First-principles data

We ran r2SCAN+rVV10 shifted to the HSE06 gap on Tl5FrBr6 (space group C2/m, monoclinic) and found that its n_∞ is 2.09, its ε_∞ is 4.35, its refractive index n (λ = 589 nm) is 2.19, its long-wavelength refractive-index anisotropy is 0.015, its birefringence at 589 nm is 0.017 and its Abbe no. is 14.

We ran r2SCAN+U on monoclinic LiV2P3O12 and found that its E above hull is 7 meV atom⁻¹ and its volumetric mass density is 3.14 g/cm^3.

When the 99Ru Mössbauer spectrum of SnCuRu2Sc4 (space group R-3m, rhombohedral) is calculated with r²SCAN, the Ru isomer shift δ (vs. Ru metal) is 0.01 mm/s, the eQV_zz(Ru) is -0.01 mm/s, the electric field gradient V_zz at Ru is -0.123 ×10²¹ V/m² and the (V_xx − V_yy)/V_zz at the Ru site is 0.00.

We ran r2SCAN shifted to the HSE06 gap on Zn2SrAs2 (space group Pnma, orthorhombic) and found that its calculated onset–gap separation (E_onset − E_gap) is 0.43 eV, its threshold energy for direct absorption of 10 per micrometer is 2.15 eV, its direct contribution to the absorption coefficient at 589 nm is 8.6 per μm and its ideal solar cell efficiency for a 0.5 μm thick absorber with direct absorption only is 21.0 %.